Calculated properties

[HSE06+D3(BJ)//r²SCAN+rVV10] supported Ti_2 cluster on bare β-phase Si3N4(0001), most stable isomer identified, with any surface reaction (remark: the same calculation in r2SCAN+rVV10 missed its lab check; it reacts with the surface, and a lower structure may well be missing; the surface is metastable, as it has a lower form): −E_form per atom of the adsorbed cluster, relative to isolated adatoms (positive = stable) = -0.29 eV
[PBEsol] cluster of 2 Pt atoms on the bare TiC(100) surface, lowest total energy among the structures sampled, no cluster-surface reaction (remark: the same calculation in r2SCAN+rVV10 missed its lab check): −E_form per atom of the adsorbed cluster, relative to isolated adatoms (positive = stable) = 0.33 eV, energy cost of splitting off one atom as an isolated adatom = 0.65 eV, formation energy per atom relative to the bulk metal = 0.95 eV
[r²SCAN+rVV10] rhenium cluster (n = 2) on a bare TaN(100) substrate in the distorted cubic phase, lowest total energy among the structures sampled, no cluster-surface reaction (remark: this method missed its lab check; rests on an intact structure that is metastable against reacting with the surface; the slab's magnetism may be an artefact; a soft, vacancy-free slab, unlike the real crystal): −E_form per atom of the adsorbed cluster, relative to isolated adatoms (positive = stable) = 0.71 eV, energy cost of splitting off one atom as an isolated adatom = 1.43 eV, formation energy per atom relative to the bulk metal = 3.00 eV, Eb/n relative to isolated gas-phase atoms (positive = bound) = 4.96 eV
[r²SCAN+rVV10] cluster of 3 Ir atoms on Si(111) terminated by a single H on each top Si atom, most stable isomer identified, with any surface reaction (remark: this method missed its lab check; it reacts with the surface, and a lower structure may well be missing): −E_form per atom of the adsorbed cluster, relative to isolated adatoms (positive = stable) = 1.08 eV
[HSE06+D3(BJ)//r²SCAN+rVV10] Re_4/h-BN monolayer, lowest total energy among the structures sampled, no cluster-surface reaction (remark: the same calculation in r2SCAN+rVV10 missed its lab check; the flat form isn't level): −E_form per atom of the adsorbed cluster, relative to isolated adatoms (positive = stable) = 2.47 eV, Eb/n relative to isolated gas-phase atoms (positive = bound) = 2.82 eV, energy to split into supported clusters of 2 and 2 atoms = 4.64 eV
[r²SCAN+rVV10] a 5-atom Mg cluster on Ti(0001), lowest form found, unreacted with the surface (remark: this method missed its lab check; a larger cell may hold a lower, longer shape; the slab's magnetism may be an artefact): −E_form per atom of the adsorbed cluster, relative to isolated adatoms (positive = stable) = -0.08 eV, energy cost of splitting off one atom as an isolated adatom = -0.06 eV, formation energy per atom relative to the bulk metal = -0.25 eV, Eb/n relative to isolated gas-phase atoms (positive = bound) = 2.06 eV
[rev-vdW-DF2] Re_5 on ML 1T-HfS2, lowest total energy among the structures sampled, no cluster-surface reaction (remark: the same calculation in r2SCAN+rVV10 missed its lab check; a much lower form may have been missed; a larger cell may hold a lower, longer shape; rests on an intact structure that is metastable against reacting with the surface; the flat form isn't level): −E_form per atom of the adsorbed cluster, relative to isolated adatoms (positive = stable) = 0.79 eV, energy cost of splitting off one atom as an isolated adatom = 1.17 eV, formation energy per atom relative to the bulk metal = 3.01 eV, Eb/n relative to isolated gas-phase atoms (positive = bound) = 5.07 eV
[r²SCAN+rVV10] a 5-atom Fe cluster on bare ZrN(100), lowest form found, unreacted with the surface (remark: this method missed its lab check): −E_form per atom of the adsorbed cluster, relative to isolated adatoms (positive = stable) = 0.55 eV, energy cost of splitting off one atom as an isolated adatom = 0.96 eV, formation energy per atom relative to the bulk metal = 1.22 eV, Eb/n relative to isolated gas-phase atoms (positive = bound) = 3.67 eV, energy to split into supported clusters of 3 and 2 atoms = 2.03 eV
[rev-vdW-DF2] Au_5 on ML 1T-SnS2, lowest total energy among the structures sampled, no cluster-surface reaction (remark: the same calculation in r2SCAN+rVV10 missed its lab check; rests on an intact structure that is metastable against reacting with the surface): −E_form per atom of the adsorbed cluster, relative to isolated adatoms (positive = stable) = 0.75 eV, energy cost of splitting off one atom as an isolated adatom = 1.33 eV